Calculated properties

At the r²SCAN with HSE06 band edges level, $\mathrm{N_{O}}$ in alpha-quartz SiO$_2$ shows a (+/0) defect level above the top of the valence band of 1.38 eV, a donor ionization energy (+/0) of 6.40 eV, an acceptor ionization energy (0/-) of 3.79 eV and a (0/-) defect level below the bottom of the conduction band of 3.99 eV. At the DD-RSH-CAM level, $\mathrm{F_{O}}$ in Ge(SeO$_3$)$_2$ (space group Pa-3) shows a (+/0) defect level above the top of the valence band of 3.61 eV, a donor ionization energy (+/0) of 3.34 eV, an acceptor ionization energy (0/-) of 5.42 eV and a (0/-) defect level below the bottom of the conduction band of 1.53 eV. According to HSE06, the $\mathrm{S_{N}}$–$\mathrm{V_{N}}$ pair in wurtzite AlN (remark: S_N–v_N(+4) may not be converged) has a (4+/3+) defect level above the top of the valence band of 0.42 eV and a (4+/3+) defect level below the bottom of the conduction band of 5.18 eV. At the HSE06 level, Dy on Li's site in LiMg4Os2H13 (space group P63/mmc) (remark: further charges may be stable; 4f levels left out) shows a (2+/+) defect level above the top of the valence band of 3.65 eV, a (2+/+) defect level below the bottom of the conduction band of 0.95 eV, a (+/-) defect level above the top of the valence band of 3.79 eV and a (+/-) defect level below the bottom of the conduction band of 0.80 eV.